Crystal; System; Method; Remark; Result
clean Ru(0001); "C atom (bonded to 3 H and O; one of 3 alike) of intact adsorbed Si(nPr)(OMe)3, coverage 0.63 per nm²"; r2SCAN+rVV10; -; "carbon–hydrogen bond length 1.09 angstrom; carbon–oxygen bond length 1.45 angstrom; perpendicular height above the outermost heavy atom of the adsorbate-free substrate 3.0 angstrom"
bare α-Al2O3(0001); "C atom (in C6H16NSi; bonded to 3 H and C; one of 4 alike) of the adsorbed product of the step SiH3* → SiH2* + H* (earlier: SiH3(NiPr2) dissociates at its bond to NiPr2), coverage 0.73 per nm²"; r2SCAN+rVV10; the product may have lower forms; "carbon–hydrogen bond length 1.09 angstrom; C-C bond distance 1.53 angstrom; perpendicular height above the outermost heavy atom of the adsorbate-free substrate 2.9 angstrom"
bare Mo(110); "C atom (bonded to 3 H and C; one of 8 alike) of intact adsorbed Ta(NtBu)(NEt2)3, coverage 0.65 per nm²"; r2SCAN+rVV10; -; "carbon–hydrogen bond length 1.09 angstrom; C-C bond distance 1.54 angstrom; perpendicular height above the outermost heavy atom of the adsorbate-free substrate 4.7 angstrom"
clean W(110); "C atom (bonded to 2 H and 2 C; one of 2 alike) of intact adsorbed trimethyl(pyrrolidino)silane, coverage 0.88 per nm²"; r2SCAN+rVV10; -; "carbon–hydrogen bond length 1.09 angstrom; C-C bond distance 1.52 angstrom; perpendicular height above the outermost heavy atom of the adsorbate-free substrate 3.9 angstrom"
bare Pnma-NiSi(010) (shortest cell edge along b); "C atom (in C6H7; bonded to H and 2 C, and to Ni of the surface; one of 3 alike) of reacted Pt(MeCp)Me3 (split into C2H6Pt (on Ni and Si), C6H7 (on Ni and Si) and CH3 (on Si)), coverage 0.89 per nm²"; r2SCAN+rVV10; "the thin slab distorts; the surface is metastable, as it has a lower form; other products may be lower"; "carbon–hydrogen bond length 1.08 angstrom; smallest bond length d(C–C) 1.39 angstrom; longest C–C bond 1.46 angstrom; C–Ni bond length to the surface 2.23 angstrom; perpendicular height above the outermost heavy atom of the adsorbate-free substrate 2.3 angstrom"
clean m-ZrO₂(1̄11); "C atom (bonded to H, N and 2 C; one of 2 alike) of intact adsorbed SiH3(NiPr2), coverage 0.75 per nm²"; r2SCAN+rVV10; -; "carbon–hydrogen bond length 1.09 angstrom; carbon–nitrogen bond length 1.49 angstrom; C-C bond distance 1.53 angstrom; perpendicular height above the outermost heavy atom of the adsorbate-free substrate 2.2 angstrom"
Si₀.₅Ge₀.₅(100) with OH and H coadsorbed at the Si and Ge sites, respectively, of every dimer, on alternate sides of the row; "C atom (in C2H4; bonded to 2 H and C, and to Si of the surface) of reacted C2H4 (inserted into a surface Ge-Si bond), coverage 0.82 per nm²"; r2SCAN+rVV10; "one random arrangement of the alloy; other products may be lower"; "carbon–hydrogen bond length 1.10 angstrom; C-C bond distance 1.52 angstrom; C–Si bond length to the surface 1.89 angstrom; perpendicular height above the outermost heavy atom of the adsorbate-free substrate 0.1 angstrom"
hydroxylated (1̄11) surface of monoclinic HfO₂ with 2.3 terminal and 2.3 bridging OH groups per nm²; C atom (bonded to 3 H and Al) of intact adsorbed AlHMe2, coverage 0.76 per nm²; r2SCAN+rVV10; a bond of the surface opens; "carbon–hydrogen bond length 1.10 angstrom; carbon–aluminum bond length 1.98 angstrom; perpendicular height above the outermost heavy atom of the adsorbate-free substrate 2.4 angstrom"
Ge(100)-(2×1) slab with one OH at the same end of every dimer in a row and one H at the opposite end; "C atom (in C4H10AlO; bonded to 3 H and C; one of 2 alike) of the adsorbed product of the step O-H* + AlMe2(OiPr) → O-AlMe(OiPr)* + CH4, coverage 0.78 per nm²"; r2SCAN+rVV10; the product may have lower forms; "carbon–hydrogen bond length 1.09 angstrom; C-C bond distance 1.52 angstrom; perpendicular height above the outermost heavy atom of the adsorbate-free substrate 2.7 angstrom"
Si(100)-(2×1), with one Cl on each dimer atom; "C atom (in CH2; bonded to 2 H, and to 2 Si of the surface) of reacted CH2 (inserted into a surface Si-Si bond), coverage 0.85 per nm²"; r2SCAN+rVV10; other products may be lower; "carbon–hydrogen bond length 1.10 angstrom; C–Si bond length to the surface 1.86 angstrom; perpendicular height above the outermost heavy atom of the adsorbate-free substrate -0.9 angstrom"
clean (101)-oriented anatase-type TiO₂ surface; "C atom (bonded to H, N and C; one of 2 alike) of intact adsorbed pyrrole, coverage 0.86 per nm²"; r2SCAN+rVV10; -; "carbon–hydrogen bond length 1.08 angstrom; carbon–nitrogen bond length 1.37 angstrom; C-C bond distance 1.37 angstrom; perpendicular height above the outermost heavy atom of the adsorbate-free substrate 2.5 angstrom"
clean TiN(100) surface; "C atom (in C10H24N3W; bonded to 3 H and C; one of 6 alike) of the adsorbed product of the step W(NtBu)2(NMe2)2 → W(NtBu)2(NMe2)* + NMe2*, coverage 0.86 per nm²"; r2SCAN+rVV10; the product may have lower forms; "carbon–hydrogen bond length 1.09 angstrom; C-C bond distance 1.53 angstrom; perpendicular height above the outermost heavy atom of the adsorbate-free substrate 3.5 angstrom"
In₂O₃(111) (bixbyite, hydroxylated, bridging OH: 3.4 nm⁻²); "C atom (in C2H6InO; bonded to 3 H and In) of the adsorbed product of the step O-InMe2* + H2O2 → O-InMe(OMe)* + H2O (earlier: InMe3 binds at O-H and loses Me as CH4), coverage 0.56 per nm²"; r2SCAN+rVV10; the product may have lower forms; "carbon–hydrogen bond length 1.09 angstrom; carbon–indium bond length 2.13 angstrom; perpendicular height above the outermost heavy atom of the adsorbate-free substrate 2.9 angstrom"